First-principles data

At the r²SCAN level, Ca<sub>4</sub>Pd<sub>4</sub>ZnCd (C2/m, monoclinic) shows a mass density of 5.782 g/cm^3, a nearest-neighbor distance averaged over all atoms of 2.767 Å, an a of 7.238 Å, a b of 8.711 Å, a length of lattice vector c of 7.246 Å and a lattice angle β of the conventional cell of 106.2 deg. According to r²SCAN, MgAgGaSe3 (Cm) has an atomic volume of 25.4 A^3/atom.